Computed values

a Si vacancy with added H near the interface of nitrided SiO2 on 4H-SiC(11-20) (2.2 Å into the 4H-SiC from interface 1) was studied in HSE06 (remark: one site in one model; the passivant doesn't stay bonded at the defect; the defect moves or rebonds away from this site; includes a wider rearrangement of the stack; its depth differs with its charge; a broken-symmetry spin state; this method missed its lab check), where its transition level above valence band of 4H-SiC (+2/0) equals 0.94 eV.